Crystal & Symmetry & System & Theory & Remark & Result & measured \\
\hline
rhombohedral Ge$_5$Si$_3$ & No. 160 & neutral native Si interstitial, calculated in a cell of 32 atoms & r²SCAN & - & maximum atomic displacement in the host lattice 0.085 Å & - \\
tetragonal Ta$_2$NbC$_3$ & No. 139 & neutral C-site vacancy (next to 1 Nb and 5 Ta), calculated in a cell of 30 atoms & PBEsol & - & DOS within ~0.4 eV of E$_F$ 0.366 states/eV per atom & - \\
rhombohedral PbSi$_4$C$_4$Sn & No. 160 & ultrathin sheet, 1-layer slab & PBE & - & theoretical VBM–CBM gap 0.00 eV & - \\
rhombohedral TiNiSi$_4$ & No. 166 & - & PET-OMat-S (machine-learned potential) & - & single-crystal elastic constant C44 88.75 GPa; Poisson's ratio (Voigt–Reuss–Hill average) 0.276; polycrystalline longitudinal sound velocity 7.114 km/s; transverse elastic wave velocity in the polycrystal 3.957 km/s; θ$_D$ from the mean sound velocity 533.9 K & - \\
rutile-type SiO$_2$(100) & - & t$_{film}$ = 12.6 Å & PBEsol & - & electron affinity (EA) 3.95 eV & SiO2 (phase not stated): electron affinity = 0.9 eV \\
rhombohedral VCrCl$_6$ & No. 146 & ultrathin sheet, 1-layer slab & rev-vdW-DF2 & - & maximum local spin moment 2.868 μB & - \\
anti-CdI2-type Ta$_2$C & - & Ti incorporated on the Ta sublattice, 1 of 18 replaced & PBEsol & - & substitution energy E$_{sub}$ -0.08 eV & - \\
alpha-SrSi$_2$(001) & - & t$_{film}$ = 6.6 Å & SCAN & doubtful: it includes the strain energy of another functional's geometry & surface energy σ 0.94 J m-2 & - \\